First-principles data

Calculations on paraelectric LiNbO3 with WC (remark: doubtful: it includes the strain energy of another functional's geometry) yield an energy relative to the R-3 structure of 10.76 meV/atom.

Calculations on tetragonal C [P43212, tetragonal] with DFT (PBE) (remark: doubtful: it includes the strain energy of another functional's geometry) yield an energy relative to the R-3 structure of 68.37 meV/atom.

With TPSS, we obtain for rhombohedral YScO3 [R-3c, rhombohedral] (remark: doubtful: it includes the strain energy of another functional's geometry) an energy relative to the R-3 structure of 50.93 meV/atom.

With SevenNet-0 (machine-learned potential), we obtain for cubic perovskite CdTiO3 [Pm-3m] an energy relative to the R-3 structure of 194.9 meV/atom.

With DFT-LDA, we obtain for S [P3221] (remark: doubtful: it includes the strain energy of another functional's geometry) an energy relative to the R-3 structure of -10.78 meV/atom.

With MACE-MPA-0+D3(BJ) (machine-learned potential), we obtain for cubic Ba2LaSbO6 [Fm-3m, cubic] an energy relative to the R-3 structure of 8.50 meV/atom.

Calculations on orthorhombic KSbO3 [Pnma, orthorhombic] with DFT (PBEsol) yield an energy relative to the R-3 structure of 111.7 meV/atom.